{"compound": "gallium antimonide (GaSb)", "space_group": "F-43m", "system": "30° Shockley partial dislocation, Burgers vector 1/6⟨112⟩, line along ⟨110⟩, glide plane (111), core structure: glide set, with its core atoms paired along the line, dipole array with cores 21 Å apart", "method": "DFT (r2SCAN)", "remark": "not checked against measurements", "shortest Ga-Sb bond (at the Ga core) [Å]": 2.61, "longest Ga-Sb bond (at the Ga core) [Å]": 2.76, "Ga-Ga bond length (at the Ga core) [Å]": 2.51}